First-principles data

## fourth transition state in the aqueous cleavage of the Ge-O bond of GeCl2(OH)-OGeH3 (a cluster model of GeO2) by acid hydrolysis with H3O⁺, 3 further explicit waters, etchant at 1 mol/L, associative path; at this point: Ge-O breaks
B3LYP-D4/C-PCM results
germanium–oxygen separation along the bond to the leaving group: 2.572 Å
absolute value of the imaginary frequency: 52 1/cm

## fourth transition state in the aqueous cleavage of the Ge-O bond of Ge(OH)2F-OSiH3 (a cluster model of SiGe's oxide) by HF2⁻, 3 further explicit waters, etchant at 1 mol/L, associative path; at this point: Ge-O breaks
B3LYP-D4/C-PCM results
germanium–oxygen separation along the bond to the leaving group: 2.890 Å
absolute value of the imaginary frequency: 59 1/cm

## first intermediate (IM1) of the aqueous Ge(OH)$_{3}$-OGe(OH)$_{3}$ + NH$_{3}$ reaction (Ge–O cleavage, GeO$_{2}$ cluster model), 3 further explicit waters, etchant at 1 mol/L, associative path; at this point: adduct
B3LYP-D4/C-PCM results
germanium–oxygen separation along the bond to the leaving group: 1.879 Å
internuclear separation R(Ge–N) of the new bond: 2.082 Å
entering group–reaction centre–leaving group bond angle: 176 deg

## second transition state in the aqueous cleavage of the Ge-O bond of Ge(OH)3-OSi(OH)3 (a cluster model of SiGe's oxide) by water, 3 further explicit waters, in pure water, associative path; at this point: 2 H transfers
B3LYP-D4/C-PCM results
germanium–oxygen separation along the bond to the leaving group: 1.890 Å
absolute value of the imaginary frequency: 617 1/cm

## gaseous GeOI, name: iodooxogermanium
ωB97X-D3(BJ) results
distance between Ge and O: 1.642 Å
distance between Ge and I: 2.524 Å
θ_I-Ge-O: 121 deg

## fourth transition state in the aqueous cleavage of the Ge-O bond of GeCl3-OGeH3 (a cluster model of GeO2) by OH⁻, 3 further explicit waters, etchant at 1 mol/L, associative path; at this point: Ge-O breaks
B3LYP-D4/C-PCM results
germanium–oxygen separation along the bond to the leaving group: 2.668 Å
absolute value of the imaginary frequency: 75 1/cm

## gaseous Ge(OH)(OiPr)⁺, doublet, cation of: hydroxo(isopropoxo)germanium
ωB97X-D3(BJ) results
distance from the germanium centre to a ligand oxygen atom: 1.723 Å
angle subtended at Ge by two O atoms: 109 deg

## the second transition state in the aqueous cleavage of the Ge-O bond of GeCl3-OGeH3 (a cluster model of GeO2) by water, 3 further explicit waters, in pure water, associative path; at this point: H transfer
B3LYP-D4/C-PCM results
germanium–oxygen separation along the bond to the leaving group: 1.782 Å
absolute value of the imaginary frequency: 563 1/cm

## first transition state in the aqueous cleavage of the Ge-O bond of Ge(OH)3-OH by F⁻, 3 further explicit waters, etchant at 1 mol/L, associative path; at this point: Ge-F forms
B3LYP-D4/C-PCM results
germanium–oxygen separation along the bond to the leaving group: 1.794 Å
absolute value of the imaginary frequency: 92 1/cm
Ge-F distance (forming bond): 2.533 Å
bond angle between the attacking and departing groups: 174 deg

## the third transition state in the aqueous cleavage of the Ge-O bond of GeCl3-OGeH3 (a cluster model of GeO2) by acid hydrolysis with H3O⁺, 3 further explicit waters, etchant at 1 mol/L, associative path; at this point: H transfer
B3LYP-D4/C-PCM results
germanium–oxygen separation along the bond to the leaving group: 1.984 Å
absolute value of the imaginary frequency: 340 1/cm

## gaseous Ge(OEt)4, name: tetraethoxygermane
ωB97X-D3(BJ) results
distance from the germanium centre to a ligand oxygen atom: 1.755 Å
θ$_{min}$(O–Ge–O): 106 deg
widest O–Ge–O angle: 117 deg

## fourth intermediate in the aqueous cleavage of the Ge-O bond of GeF3-OSiH3 (a cluster model of SiGe's oxide) by HCl, 3 further explicit waters, etchant at 1 mol/L, its parts already together, associative path; at this point: adduct
B3LYP-D4/C-PCM results
germanium–oxygen separation along the bond to the leaving group: 2.087 Å
internuclear separation R(Ge–Cl) of the new bond: 2.243 Å
entering group–reaction centre–leaving group bond angle: 175 deg

## intermediate in the aqueous cleavage of the Ge-O bond of GeH2(GeH3)-OH (a cluster model of germanium) by HF with H3O⁺, 3 further explicit waters, etchant at 1 mol/L, its parts already together, associative path; at this point: adduct
B3LYP-D4/C-PCM results
germanium–oxygen separation along the bond to the leaving group: 2.420 Å
internuclear separation R(Ge–F) of the new bond: 1.909 Å
entering group–reaction centre–leaving group bond angle: 175 deg

## first transition state for Ge–O bond cleavage in GeH$_{2}$(SiH$_{3}$)-OH (SiGe cluster model) by HF in water, 3 further explicit waters, etchant at 1 mol/L, associative path; at this point: Ge-F forms and 4 H transfers
B3LYP-D4/C-PCM results
germanium–oxygen separation along the bond to the leaving group: 1.967 Å
absolute value of the imaginary frequency: 470 1/cm
Ge-F distance (forming bond): 2.182 Å
bond angle between the attacking and departing groups: 171 deg

## third intermediate in the aqueous cleavage of the Ge-O bond of GeCl3-OGeH3 (a cluster model of GeO2) by HF with H3O⁺, 3 further explicit waters, etchant at 1 mol/L, its parts already together, associative path; at this point: adduct
B3LYP-D4/C-PCM results
germanium–oxygen separation along the bond to the leaving group: 1.960 Å
internuclear separation R(Ge–F) of the new bond: 1.857 Å
entering group–reaction centre–leaving group bond angle: 86 deg

## first transition state for Ge–O bond cleavage in GeCl$_{3}$-OGeH$_{3}$ (GeO$_{2}$ cluster model) by HCl in water, 3 further explicit waters, etchant at 1 mol/L, its parts already together, associative path; at this point: Ge-Cl forms
B3LYP-D4/C-PCM results
germanium–oxygen separation along the bond to the leaving group: 1.756 Å
absolute value of the imaginary frequency: 91 1/cm
Ge-Cl distance (forming bond): 2.898 Å
bond angle between the attacking and departing groups: 81 deg

## Ge(OH)$_{3}$-OGe(OH)$_{3}$ cluster model of GeO$_{2}$ at the second transition state of germanium–oxygen bond scission by HF$_{2}$⁻ in aqueous medium, 3 further explicit waters, etchant at 1 mol/L, associative path; at this point: H transfer
B3LYP-D4/C-PCM results
germanium–oxygen separation along the bond to the leaving group: 1.945 Å
absolute value of the imaginary frequency: 374 1/cm

## aqueous Ge(GeH3)3-OH, before any attack on the bond shown by the dash
B3LYP-D4/C-PCM results
germanium–oxygen separation along the bond to the leaving group: 1.853 Å

## second intermediate in the aqueous cleavage of the Ge-O bond of Ge(OH)3-OSiH3 (a cluster model of SiGe's oxide) by H2SO4, 3 further explicit waters, etchant at 1 mol/L, its parts already together, associative path; at this point: adduct
B3LYP-D4/C-PCM results
germanium–oxygen separation along the bond to the leaving group: 1.996 Å

## intermediate in the aqueous cleavage of the Ge-O bond of Ge(OH)3-OSiH3 (a cluster model of SiGe's oxide) by NH2OH (by its O), 3 further explicit waters, etchant at 1 mol/L, associative path; at this point: adduct
B3LYP-D4/C-PCM results
germanium–oxygen separation along the bond to the leaving group: 1.877 Å

## second transition state in the aqueous cleavage of the Ge-O bond of Ge(OH)3-OSiH3 (a cluster model of SiGe's oxide) by OH⁻, 3 further explicit waters, etchant at 1 mol/L, associative path; at this point: Ge-O breaks
B3LYP-D4/C-PCM results
germanium–oxygen separation along the bond to the leaving group: 2.559 Å
absolute value of the imaginary frequency: 80 1/cm

## the third transition state in the aqueous cleavage of the Ge-O bond of Ge(OGeH3)(OH)2-OGeH3 (a cluster model of GeO2) by water, 3 further explicit waters, in pure water, associative path; at this point: H transfer
B3LYP-D4/C-PCM results
germanium–oxygen separation along the bond to the leaving group: 1.864 Å
absolute value of the imaginary frequency: 589 1/cm

## second intermediate state on the reaction path for Ge–O bond rupture by HBr in water-solvated Ge(OH)$_{3}$-OGe(OH)$_{3}$ (cluster model for GeO$_{2}$), 3 further explicit waters, etchant at 1 mol/L, its parts already together, associative path; at this point: adduct
B3LYP-D4/C-PCM results
germanium–oxygen separation along the bond to the leaving group: 1.961 Å
internuclear separation R(Ge–Br) of the new bond: 2.521 Å
entering group–reaction centre–leaving group bond angle: 178 deg

## the second transition state in the aqueous cleavage of the Ge-O bond of Ge(OH)2F-OSiH3 (a cluster model of SiGe's oxide) by water, 3 further explicit waters, in pure water, associative path; at this point: H transfer
B3LYP-D4/C-PCM results
germanium–oxygen separation along the bond to the leaving group: 1.790 Å
absolute value of the imaginary frequency: 527 1/cm

## fourth transition state in the aqueous cleavage of the Ge-O bond of Ge(OH)2F-OSiH3 (a cluster model of SiGe's oxide) by water, 3 further explicit waters, in pure water, associative path; at this point: Ge-O breaks
B3LYP-D4/C-PCM results
germanium–oxygen separation along the bond to the leaving group: 2.612 Å
absolute value of the imaginary frequency: 80 1/cm

## TS2 (Ge(OH)F$_{2}$-OGe(OH)$_{3}$ + HF, Ge–O cleavage, GeO$_{2}$ cluster model, aq.), 3 further explicit waters, etchant at 1 mol/L, associative path; at this point: Ge-O forms
B3LYP-D4/C-PCM results
germanium–oxygen separation along the bond to the leaving group: 1.802 Å
absolute value of the imaginary frequency: 62 1/cm
Ge-O distance (forming bond): 3.107 Å
bond angle between the attacking and departing groups: 72 deg

## TS2 for aqueous Ge–O hydrolysis of Ge(OH)F$_{2}$-OGe(OH)$_{3}$ (GeO$_{2}$ cluster model) by H2O, 3 further explicit waters, in pure water, associative path; at this point: Ge-O forms
B3LYP-D4/C-PCM results
germanium–oxygen separation along the bond to the leaving group: 1.782 Å
absolute value of the imaginary frequency: 105 1/cm
Ge-O distance (forming bond): 3.150 Å
bond angle between the attacking and departing groups: 173 deg

## intermediate in the aqueous cleavage of the Ge-O bond of GeH2(GeH3)-OH (a cluster model of germanium) by F⁻, 3 further explicit waters, etchant at 1 mol/L, associative path; at this point: adduct
B3LYP-D4/C-PCM results
germanium–oxygen separation along the bond to the leaving group: 1.953 Å
internuclear separation R(Ge–F) of the new bond: 2.181 Å
entering group–reaction centre–leaving group bond angle: 174 deg

## TS2 (Ge(OGeH$_{3}$)(OH)$_{2}$-OGeH$_{3}$ + HF, Ge–O cleavage, GeO$_{2}$ cluster model, aq.), 3 further explicit waters, etchant at 1 mol/L, associative path; at this point: H transfer
B3LYP-D4/C-PCM results
germanium–oxygen separation along the bond to the leaving group: 1.915 Å
absolute value of the imaginary frequency: 439 1/cm

## intermediate of the aqueous Ge(OH)$_{3}$-OGe(OH)$_{3}$ + OH⁻ reaction (Ge–O cleavage, GeO$_{2}$ cluster model), 3 further explicit waters, etchant at 1 mol/L, associative path; at this point: adduct
B3LYP-D4/C-PCM results
germanium–oxygen separation along the bond to the leaving group: 1.908 Å

## fourth transition state in the aqueous cleavage of the Ge-O bond of GeF3-OGe(OH)3 (a cluster model of GeO2) by HF, 3 further explicit waters, etchant at 1 mol/L, associative path; at this point: H transfer
B3LYP-D4/C-PCM results
germanium–oxygen separation along the bond to the leaving group: 2.042 Å
absolute value of the imaginary frequency: 350 1/cm

## second intermediate state on the reaction path for Ge–O bond rupture by HF in water-solvated Ge(OH)$_{2}$F-OGe(OH)$_{3}$ (cluster model for GeO$_{2}$), 3 further explicit waters, etchant at 1 mol/L, associative path; at this point: adduct
B3LYP-D4/C-PCM results
germanium–oxygen separation along the bond to the leaving group: 1.776 Å